Computed values

According to LAK on r2SCAN geometries, an O atom (neighbours Ga at 1.77 Å (which has 4 O), Ga at 1.86 Å (4 O), In at 2.10 Å (5 O); 3.3 Å from the defect) at an O vacancy (charge +2; the missing O was bonded to 1 In and 2 Ga; nearest metals Ga at 2.1 Å, In at 2.2 Å, Ga at 2.4 Å, Zn at 3.0 Å and Ga at 3.0 Å) in a-InGaZnO₄ model prepared by cooling at 270 K/ps (remark: such values missed their lab check; a learned potential made the glass; includes a lasting rearrangement of the glass) has a quadrupole coupling C_Q of ¹⁷O of 5.38 MHz and a field-gradient asymmetry η of 0.73.
According to rev-vdW-DF2 on r2SCAN+rVV10 geometries, one H2 molecule in Si₂N₂O in non-crystalline form (at the minimum-energy site of one simulation cell, centre 2.7 Å from the closest atom of the guest-free glass, closest contact H···N = 2.36 Å) (remark: not checked against measurements; a learned potential made the glass) has a solution energy (from the free gas, negative if bound) of -0.05 eV.
According to PBEsol + Boltzmann transport, H adatom on hcp Ru(10-11), one per simulation cell (cleaved so that the top layer lies 0.34 Å above the next layer, surface cell of 105 Å²) (remark: the same calculation in r2SCAN missed its lab check) has a diffuseness 1 - p of electron scattering (share of drift momentum lost, 0 if specular) of 0.556, an added resistivity times thickness per surface of a thick film (averaged over current directions) of 5.03 μΩ cm nm, an added resistivity times thickness per surface of a thick film (current along [1-210]) of 4.49 μΩ cm nm, an added resistivity times thickness per surface of a thick film (current along [10-1-2]) of 5.58 μΩ cm nm, a diffuse-scattering cross-section per defect of 3.9 Å² and a rise in resistivity times thickness over the clean surface's, scaled to one defect per nm² of 0.35 μΩ cm nm.
According to ωB97M-V//ωB97X-D3(BJ), the gas-phase dissociative ionization e⁻ + Zr(MeCp)Me → Zr(MeCp) + CH3⁺ + 2 e⁻ (remark: not checked against measurements; a ground state's spin is unsure) has a thermochemical threshold energy at 0 K of 12.88 eV.